Computed values

r²SCAN+rVV10 gives monoclinic Ag₃Pb₂PaSe₆ (space group C2/m) an Ag–Se nearest-neighbor distance of 2.73 Å, a Pa–Se nearest-neighbor distance of 2.77 Å and a Pb–Se nearest-neighbor distance of 3.01 Å. r2SCAN meta-GGA predicts that NiAuGa (space group Cmcm) has a Ni–Ga nearest-neighbor distance of 2.45 Å and a Ni–Au nearest-neighbor distance of 2.69 Å. r2SCAN meta-GGA predicts that La4Au3O4Cl (space group Amm2) has a La–O nearest-neighbor distance of 2.37 Å, a nearest-neighbour Au–Au distance of 3.03 Å and a La–Cl nearest-neighbor distance of 3.29 Å. r2SCAN meta-GGA gives tetragonal CaYSi₄ (space group I4̄m2) a nearest-neighbour Si–Si distance of 2.26 Å, an Y–Si nearest-neighbor distance of 3.03 Å and a Ca–Si nearest-neighbor distance of 3.05 Å. r2SCAN meta-GGA predicts that Ag2FeSn3Se8 (space group R-3m) has an Ag–Se nearest-neighbor distance of 2.58 Å, a Fe–Se nearest-neighbor distance of 2.62 Å and a Sn–Se nearest-neighbor distance of 2.72 Å. r²SCAN+rVV10 predicts that Si(NH2)2F2 (space group C2/m) has a N–H nearest-neighbor distance of 1.02 Å and a Si–F nearest-neighbor distance of 1.70 Å. r2SCAN meta-GGA predicts that cubic Ba₂CrTaS₆ (space group Fm3̄m) has a Cr–S nearest-neighbor distance of 2.40 Å, a Ta–S nearest-neighbor distance of 2.43 Å and a Ba–S nearest-neighbor distance of 3.41 Å. r2SCAN meta-GGA gives Tl3Sc(BO3)2 (space group P-3m1) a B–O nearest-neighbor distance of 1.38 Å, a Sc–O nearest-neighbor distance of 2.10 Å and a Tl–O nearest-neighbor distance of 2.79 Å.